First-principles data

formula; space group; system; functional; remark; result
Zn3AsCl3; #6; substitutional Sn on the As site, 1 in 4; DFT-HSE06; doubtful: a hybrid seldom loses a moment, so this one has probably kept a false state from its start; "computed largest gap near E_F 1.062 eV; computed energy of the lowest unoccupied state relative to the highest occupied state 0.000 eV; total spin magnetic moment of the cell 0.000 Bohr magnetons; maximum local spin moment 0.000 Bohr magnetons"
ordered ZrCuGe0.5Si0.5As; #115; -; DFT-r2SCAN; -; "cell length a 3.681 Å; c-axis length 9.693 Å"
SnS2; #122; substitutional Al on the Sn site, 1 in 10; DFT-r2SCAN; -; "total spin magnetic moment of the cell 0.999 Bohr magnetons; maximum local spin moment 0.096 Bohr magnetons"
ScPtPdIn; F-43m; Tl substituting for In, 1 in 8; DFT-r2SCAN; -; "cell length a 6.545 Å; ⟨d⟩ from the doped site to its 8 NNs 2.887 Å; per-atom volume change ΔV/V_0 0.394 %"
Ca2Ni2Zn; #71; -; PET-OMat-S (machine-learned potential); -; volume 19 A^3/atom
La2PdZnAs2O2; #115; neutral La monovacancy, 32-atom cell; DFT-PBEsol; -; electronic DOS in a window of about ±0.4 eV centered on the Fermi energy 0.380 states/eV per atom
BaNiO2; P3121; -; rigid-ion Morse (force field); -; "elastic modulus C44 33.88 GPa; highest zone-center phonon frequency of the computed cell 700.3 cm^-1; Poisson's ratio ν_H in the Hill approximation 0.335; longitudinal sound velocity v_l (polycrystalline) 4.500 km/s; aggregate shear-wave velocity V_S 2.244 km/s; Debye temperature (elastic) 290.1 K"
CdIn2S2Se2; #5; substitutional Al on the In site (site 1 of 2), 1 in 10; DFT-PBEsol; -; substitution energy E_sub -1.0 eV
Na2HOBr; P21/m; neutral Li interstitial, 30-atom cell, from the pure elements; DFT-HSE06; doubtful: it includes the strain energy of another functional's geometry; formation enthalpy 1.6 eV
BaRu2Ge2; Fddd; (100) surface, 7.9 Å film; DFT-HSE06; -; electronic DOS in a window of about ±0.2 eV centered on the Fermi energy 0.334 states/eV per atom
(0001) NiSe surface; #176; 5.6 Å film; DFT-r2SCAN; -; computed E_gap 0.0 eV
ordered Ga0.5Al0.5P0.75As0.25; #35; neutral antisite Al on the As sublattice, 32-atom cell, from the pure elements; SCAN; doubtful: it includes the strain energy of another functional's geometry; formation enthalpy 3.7 eV